Calculated properties

## Y4LuP5 (I4/m), +2% biaxial strain in the (001) plane
PET-OMat-S (machine-learned potential) results
ΔE vs. the undeformed cell: 11.28 meV per atom
⟨σ$_∥$⟩ (tension positive): 3.823 GPa

## CuH$_2$OCl (Pmma)
r2SCAN results
bulk modulus B: 41 GPa

## Sn6Ge5Si (P3m1), -1.6% biaxial strain in the (0001) plane
GFN1-xTB (tight binding) results
atomic volume: 27.9 A^3/atom

## Hf3SiO (Cmcm), +2.25% shear strain between [100] and [010]
r2SCAN results
mean nearest-neighbor separation: 2.325 Å
minimum distance from Hf to its nearest neighbors: 2.181 Å
longest Hf bond length in the first coordination shell: 2.394 Å

## Co2PtAl4 (R-3m)
EAM (force field) results
c$_{11}$: 149.5 GPa
c$_{12}$: 97.72 GPa
c$_{13}$: 60.60 GPa
c$_{33}$: 99.51 GPa
c$_{44}$: 2.59 GPa

## Li$_2$SiSO$_6$ (R3)
mBEEF results
atomic volume: 8.3 A^3/atom

## chromium hexafluoride (R-3), at 6 GPa
LDA+U results
atomic volume: 9.6 A^3/atom

## Nb$_2$MoO$_8$ (Cmm2), on the lattice of V2MoO8
PBEsol+U results
m$_e$*: 0.70 m₀

## Ir$_4$HgIn$_3$ (P4/mmm)
r2SCAN results
density ρ: 16.12 g/cm^3
mean nearest-neighbor separation: 2.791 Å
lattice parameter along the a axis: 4.565 Å
unit cell dimension c: 6.493 Å
average distance from the In site to its first coordination shell: 2.882 Å

## FeNi$_2$B (Pnma)
PET-OMat-S (machine-learned potential) results
remark: without LO-TO splitting
highest Γ-point phonon frequency: 614 cm^-1

## Ti5W4Al (P4/mmm)
r2SCAN+D3(BJ)-ATM results
density of states N(E) averaged over approximately E$_F$ ± 0.2 eV: 1.165 states/eV per atom

## scheelite strontium tungstate (I4$_1$/a), +1.5% shear strain between [001] and [100]
evGW0@PBEsol results
calculated band gap E$_g$: 7.09 eV

## Ti$_2$VPt (Ama2)
HSE06 results
atomic volume: 14.9 A^3/atom

## Pd$_6$Te$_5$S (R32)
r2SCAN results
calculated band gap E$_g$: 0.00 eV

## HfTa$_3$C$_2$ (C2/m)
r2SCAN results
density of states N(E) averaged over approximately E$_F$ ± 0.4 eV: 0.452 states/eV per atom

## Cu$_2$HgGeS$_4$ (Pmn2$_1$), at 12 GPa
r2SCAN-L results
calculated band gap E$_g$: 0.68 eV
experiment: Cu2HgGeS4 (high-temperature orthorhombic, Pmn21) at ambient pressure: band gap 1.6 eV